CaAg2Bi2 (Cmcm); HSE06; theoretical band gap with SOC 0.00 eV
ScTi6Sn4 (R-3m); r2SCAN; theoretical band gap with SOC 0.00 eV
CrNa2NpSe4 (P2/m, #10); r2SCAN; theoretical band gap with SOC 0.00 eV
AuFeO (Cm, #8); r2SCAN; theoretical band gap with SOC 0.00 eV
Ga7AlSb8 (F-43m); HSE06; theoretical band gap with SOC 0.69 eV
AsIrOY (P4/nmm, #129); HSE06; theoretical band gap with SOC 0.00 eV
CuIr2Rh6 (C2/m, #12); r2SCAN; theoretical band gap with SOC 0.00 eV
Ir5PtS8 (F-43m, #216); r2SCAN; theoretical band gap with SOC 0.00 eV
La3PtRu (P2_1/c, #14); r2SCAN; theoretical band gap with SOC 0.00 eV
TiW7 (R-3m, #166); r2SCAN; theoretical band gap with SOC 0.00 eV
BrSbSr (P2_1/m, #11); r2SCAN+rVV10; theoretical band gap with SOC 0.12 eV
FeNiPtTi (Pmmm, #47); r2SCAN; theoretical band gap with SOC 0.00 eV